DFT results

According to harmonic transition-state theory on r2SCAN+rVV10//rev-vdW-DF2, the reaction Mo(PhEt)2* → Mo(PhEt)* + PhEt* on Mo(110) precovered with 1.1 PhEt per nm² (1.75 nm² cell, PhEt: ethylbenzene) (remark: the same calculation in rev-vdW-DF2 missed its lab check on clean surfaces' barriers; any barrier to entering the layer is left out; only an estimate, as no saddle converged; may be too fast, as any rise to the separated fragments isn't counted) has a base-10 logarithm of the reaction probability per incident gas molecule at 300 °C, if not blocked by the layer of 0.0. According to harmonic transition-state theory on rev-vdW-DF2, the reaction Ru(tmm)(CO)3* → Ru(tmm)(CO)2* + CO* on Ru(10-15) precovered with 8.9 CO per nm² (1.69 nm² cell, tmm: trimethylenemethane) (remark: this method missed its lab check on clean surfaces' barriers; may be too fast, as any rise to the separated fragments isn't counted) has a base-10 logarithm of the reaction probability per incident gas molecule at 300 °C, if not blocked by the layer of 0.0.